| formula | symmetry | case | method | average volume per atom [Å³/atom] |
|---|---|---|---|---|
| hafnium tantalum aluminum carbide (HfTaAlC) | P-6m2 | - | r2SCAN | 15 |
| beryllium zinc sulfide (BeZnS₂) | P-4m2 | biaxially strained by +3% in the (001) plane | r2SCAN | 17 |